Calculated properties

Within r2SCAN+rVV10, Na3LaY2Te6 (space group #12) is found to have an electron effective mass of 0.50 electron masses.
Within r²SCAN, BaMg4Ga2 (space group #65) is found to have a resistivity times mean free path along worst axis of 16.2 ×10⁻¹⁶ Ω m².
CoO2 (space group #12) was studied in r2SCAN+U+rVV10, where its hole mass (at 19° from the normal to the ab plane) equals 1.5 m_e, its hole mass (along b) equals 2.5 m_e and its hole mass (at 19° from a) equals 2.5 m_e.
C16H32Co3N6O16S2 (space group P-1) was studied in r2SCAN+rVV10, where its formation energy equals -0.59 eV per atom.
Within r2SCAN+rVV10, BaPt(CN)4·4H2O (space group C2/c) is found to have a hole mass (along c) of 0.13 m_e.
C8H9N3O2 (space group P-1) was studied in r2SCAN+rVV10, where its mean Bader basin volume (C) equals 8.4 Å³, its mean Bader basin volume (H) equals 5.9 Å³, its mean Bader basin volume (O) equals 14.2 Å³ and its mean Bader basin volume (N) equals 13.8 Å³.
type-I clathrate Ba4Si23 was studied in r²SCAN, where its electrons per atom (filled shells, Ba 5p) equals 6.0, its band centre from the Fermi level (filled shells, Ba 5p) equals -14.49 eV, its electrons per atom (filled shells, Si 3p) equals 3.0 and its band centre from the Fermi level (filled shells, Si 3p) equals -4.62 eV.
Within r2SCAN shifted to the HSE06 gap, Ba2Ca(BO3)2 (space group #166) is found to have an onset of direct absorption at 1 per μm of 6.74 eV, a calculated onset above band gap of 0.73 eV, an onset of direct absorption at 10 per μm of 7.15 eV, a direct absorption at 589 nm of 0.00 per μm and an efficiency of an ideal solar cell 0.5 μm thick by direct absorption of 0.0 %.
CaLaCuTe3 (space group #63) was studied in r2SCAN+rVV10, where its field gradient Vzz (Ca) equals -1.45 ×10²¹ V/m², its field gradient's asymmetry (Ca) equals 0.06, its quadrupole coupling size (Ca) equals 1.43 MHz, its highest NQR line (Ca) equals 0.306 MHz, its field gradient Vzz (La) equals 1.30 ×10²¹ V/m² and its field gradient's asymmetry (La) equals 0.80.
KNiIrCl6 (space group #149) was studied in r2SCAN+U+rVV10, where its energy above hull equals 22 meV/atom, its density equals 3.69 g/cm³ and its formation energy with spin-orbit coupling equals -1.143 eV/atom.
Within r²SCAN, Sr2PtGe3 (space group #25) is found to have a volume of 24.8 Å³ per atom.
Tl2CaMnI6 (space group #146) was studied in r2SCAN+U+rVV10, where its magnetic moment equals 0.00 μB per atom.